First-principles data

compound	space group	case	method	result
beta1-Cu3Al	Fm-3m	[111] axis strained uniaxially by +0.5%	GGA-PBEsol	DOS within ~0.2 eV of E_F 0.267 states/eV per atom; average Fermi velocity 11.78 10⁵ m/s; E(ε) − E(0) 0.228 meV/atom; stress along the uniaxial loading direction (positive for tension) 1.348 GPa
TcAgF6	R-3	-	PET-MAD-S 1.6 (machine-learned potential)	volume per atom 14 Å³/atom
Al6C3N2	R-3m	-	HSE	calculated band-gap energy 0.4 eV
Au4SnGeSb2	Cmmm	-	r²SCAN	volume per atom 22 Å³/atom
CoRh	Pnma	-	r2SCAN+SOC	net spin moment 1.5 μ_B/atom
MgCd2ZnTe4	Pmm2	-	vdW-DF3-opt2	hole eff. mass (directional harmonic avg.) 0.210 m_0
HfS3	P21/m	[100] axis strained uniaxially by -1.5%	rev-vdW-DF2	volume per atom 20 Å³/atom
Ti3Co2Cu	P-3m1	-	GGA-PBEsol	calculated band-gap energy 0.0 eV